First-principles data

Cd3HgSeS3 (space group Amm2) was studied in r²SCAN, where its shear sound speed (polycrystalline) equals 1.686 km/s and its Debye temperature Θ_D from the average sound velocity equals 190.0 K.
tetragonal Ti₂NbMo₅ (space group I4/mmm, No. 139) was studied in PET-OMAD-S (machine-learned potential), where its shear sound speed (polycrystalline) equals 2.281 km/s and its Debye temperature Θ_D from the average sound velocity equals 307.9 K.
orthorhombic MnNb₂Ge (space group Ama2, No. 40) was studied in PBEsol, where its shear sound speed (polycrystalline) equals 3.307 km/s and its Debye temperature Θ_D from the average sound velocity equals 448.2 K.
cubic ScTi₃Co₁₆Au₄ (space group P-43m, No. 215) was studied in SevenNet-0 (machine-learned potential), where its shear sound speed (polycrystalline) equals 2.049 km/s and its Debye temperature Θ_D from the average sound velocity equals 292.4 K.
monoclinic Zr₄Pt₄SnGeSi₂ (space group Pm, No. 6) was studied in MACE-MPA-0 (machine-learned potential), where its shear sound speed (polycrystalline) equals 2.447 km/s and its Debye temperature Θ_D from the average sound velocity equals 301.5 K.
Within MACE-MPA-0+D3(BJ) (machine-learned potential), triclinic Sr₂CaGa₂P₄ (space group P1, No. 1) is found to have a shear sound speed (polycrystalline) of 2.832 km/s and a Debye temperature Θ_D from the average sound velocity of 328.5 K.
Ta3NbV2N3 (space group P1) was studied in MACE-MPA-0 (machine-learned potential), where its shear sound speed (polycrystalline) equals 2.956 km/s and its Debye temperature Θ_D from the average sound velocity equals 423.2 K.
Within PET-OMat-S (machine-learned potential), V4MnMo3 (space group Im-3m) is found to have a shear sound speed (polycrystalline) of 2.844 km/s and a Debye temperature Θ_D from the average sound velocity of 396.6 K.
Within r²SCAN, orthorhombic Ti₃Co₂IrRh₃Al₃ (space group Imm2, No. 44) is found to have a shear sound speed (polycrystalline) of 3.392 km/s and a Debye temperature Θ_D from the average sound velocity of 474.1 K.
trigonal CoNi₃Cu₂ (space group P-3m1, No. 164) was studied in r²SCAN, where its shear sound speed (polycrystalline) equals 2.947 km/s and its Debye temperature Θ_D from the average sound velocity equals 443.2 K.
Fe4AsPO11 (space group P1) was studied in SevenNet-l3i5 (machine-learned potential) (remark: not the ground state), where its shear sound speed (polycrystalline) equals 3.583 km/s and its Debye temperature Θ_D from the average sound velocity equals 527.1 K.
hexagonal TiCo₆Si₆ (space group P6/mmm, No. 191) was studied in PBEsol, where its shear sound speed (polycrystalline) equals 4.746 km/s and its Debye temperature Θ_D from the average sound velocity equals 695.9 K.
Within PET-OMAD-S (machine-learned potential), orthorhombic Ag₃RhPt₅ (space group Fmm2, No. 42) is found to have a shear sound speed (polycrystalline) of 1.914 km/s and a Debye temperature Θ_D from the average sound velocity of 258.5 K.
monoclinic HfZr₃Ir₄Ni₄ (space group Cm, No. 8) was studied in PET-OMat-S (machine-learned potential), where its shear sound speed (polycrystalline) equals 2.204 km/s and its Debye temperature Θ_D from the average sound velocity equals 292.9 K.
monoclinic HfZr₃Co₄Zn₄ (space group Cm, No. 8) was studied in PET-OMat-S (machine-learned potential), where its shear sound speed (polycrystalline) equals 2.579 km/s and its Debye temperature Θ_D from the average sound velocity equals 345.7 K.
orthorhombic Ca₄ZnCu₅Al₂ (space group Amm2, No. 38) was studied in PET-MAD-S 1.6 (machine-learned potential), where its shear sound speed (polycrystalline) equals 2.511 km/s and its Debye temperature Θ_D from the average sound velocity equals 316.1 K.